Calculated properties

Q: What does AM05 give for V3Al (P4/mmm)?
A: The electronic DOS in a window of about ±0.2 eV centered on the Fermi energy is 0.735 states/eV per atom and the average band velocity magnitude at E$_{F}$ is 2.880 10⁵ m/s.